{"formula": "a-HfO2 with F coverage of 6.7 nm⁻²", "case": "Cl atom (bonded to H, and to Hf of the surface; donating an H bond to F) of intact adsorbed HCl, adsorbate coverage of 0.84 per nm²", "xc": "r2SCAN ΔSCF on r2SCAN+rVV10 geometries", "remark": "its lab check passed, but had no case like this; one small patch, and a learned potential made the glass; the surface is metastable, as it has a lower form; at best metastable, as a reacted form is lower", "EB(Cl 2p3/2) (adsorbate-free surface E_vac = 0, calibrated to one experimental line) [eV]": 206.96}